r2SCAN with the RPA's correction gives a neutral niobium monovacancy (V_Nb) in A15 Nb₃Ge a RPA-corrected niobium vacancy formation energy of 1.92 eV.